Calculated properties

1. hydroxylated α-cristobalite SiO2(101) (single silanols, 4.9 OH/nm²), band of the Si-O stretch of OH bonded to Si (mixed with the bend of OH bonded to Si; motion of the slab's own bonds; the lower in wavenumber of 2 such; 2 modes per cell) at the reacting site after the step O-Ru(C5H5)* + H2O + H2O → O-Ru(OH)* + CpH + H2O (earlier: RuCp2 binds at O-H and loses Cp as CpH), lateral cell size 1.6 nm²: rev-vdW-DF2 (remark: such values missed their lab check in r2SCAN+rVV10; the product may have lower forms) ω_harm (intensity-weighted mean) 861 1/cm
2. cubic yttrium oxide, aluminum on the yttrium site complexed with hafnium on the yttrium site (AlY–HfY), charge 0, C1 symmetry, local vibrational mode: the highest of 2 found about its light atoms, mainly a stretch of O-Al: HSE06 at r²SCAN's lattice (remark: its lab check passed, but had no case like this) harmonic frequency 688 1/cm
3. β-Si3N4(0001) with 6.0 NH2 and 6.0 NH per nm², band of the N-H stretch of weakly hydrogen-bonded NH bonded to two Si (the higher in wavenumber of 2 such; one mode per cell) at the reacting site before the step N-HfCl3* + NH3 → N-HfCl2(NH2)* + HCl (earlier: HfCl4 binds at N-H and loses Cl as HCl), 1.5 nm² cell: PBEsol (remark: such values missed their lab check in r2SCAN+rVV10) harmonic vibrational frequency 3383 1/cm
4. amorphous InGaZnO4 slab bearing 6.9 OH per square nanometer of surface, band of the O-H stretch of OH bonded to two Zn (one mode per cell) at the reacting site before the step O-H* + MoO2Cl2 → O-MoO2Cl* + HCl, lateral cell size 1.2 nm²: PBEsol (remark: such values missed their lab check in r2SCAN+rVV10; one small patch, and a learned potential made the glass) harmonic vibrational frequency 3642 1/cm
5. HZO (space group Pc, #7), aluminum on the hafnium site complexed with nitrogen on the oxygen site (AlHf–NO), polar orthorhombic phase, Hf and Zr in alternate (001) planes, charge +3, at a 3-fold site of O, C1 symmetry, local vibrational mode: the 2nd highest of 2, an asymmetric O-N-O stretch: RPBE at r²SCAN's lattice (remark: its lab check passed, but had no case like this) harmonic frequency 917 1/cm
6. bare ruthenium (0001) substrate, band of the symmetric Mo-Cl stretch of Cl bonded to Mo and Ru (one mode per cell) at the reacting site after the step MoCl3* → MoCl2* + Cl* (earlier: MoCl5 dissociates at its bond to Cl, then the fragment gives Cl to the face), lateral cell size 1.0 nm²: r²SCAN+rVV10 (remark: such values missed their lab check in r2SCAN+rVV10; other bonds also changed, which the equation doesn't show; the product may have lower forms) harmonic vibrational frequency 302 1/cm
7. hydroxylated monoclinic HfO2(-111) slab carrying 2.3 bridging and 2.3 terminal OH groups per square nanometer, band of the antisymmetric Hf-O stretch of O bonded to two Hf (one mode per cell) at the reacting site after the step O-H* + Hf(OMe)4 → O-Hf(OMe)3* + MeOH, lateral cell size 1.3 nm²: PBEsol (remark: such values missed their lab check in r2SCAN+rVV10; the product may have lower forms) harmonic vibrational frequency 690 1/cm
8. bare molybdenum (110) substrate, band of the antisymmetric deformation of CH3 bonded to two Mo and Pt (mixed with the antisymmetric deformation of CH3 bonded to Pt; the higher in wavenumber of 2 such; one mode per cell) at the reacting site after the step Pt(MeCp)Me3 → Pt(MeCp)Me2* + Me*, lateral cell size 1.1 nm²: rev-vdW-DF2 (remark: such values missed their lab check in r2SCAN+rVV10; other bonds also changed, which the equation doesn't show; the product may have lower forms) harmonic vibrational frequency 1405 1/cm
9. bare Ir(111), band of the antisymmetric deformation of CH3 bonded to C (4 modes per cell) at the reacting site after the step ZnEt* → Zn* + Et* (earlier: ZnEt2 dissociates at its bond to Et), 1.0 nm² cell: r²SCAN+rVV10 (remark: such values missed their lab check in r2SCAN+rVV10; noisy force constants; the product may have lower forms) ω_harm (intensity-weighted mean) 1444 1/cm, harmonic band position after H → D exchange 1050 1/cm
10. gallium antimonide-I, silicon on the antimony site complexed with a vacancy on the antimony sublattice (SiSb–VSb), charge +2, Cs symmetry, local vibrational mode: the 2nd highest of 3: RPBE at r²SCAN's lattice harmonic mode frequency ω (64-site supercell, Brillouin zone sampled at one point) 365 1/cm
11. clean GaN(10-10), gain peak (mostly the O-H stretch of weakly hydrogen-bonded OH bonded to Ga) in the infrared difference spectrum (after less before, reacting groups only, field normal to the surface, 20 cm-1 line width) of the step H2O(g) → OH* + H* (at two bonded surface atoms (bare Ga and bare N)), 1.3 nm² cell: r²SCAN+rVV10 (remark: the product may have lower forms) harmonic vibrational frequency 3751 1/cm
12. zinc-blende GaAs (space group F-43m), Si on As's site next to Te on As's site, charge 0, Cs symmetry, local vibrational mode: the highest of 3: HSE06 at r²SCAN's lattice harmonic mode frequency ω (64-site supercell, Brillouin zone sampled at one point) 413 1/cm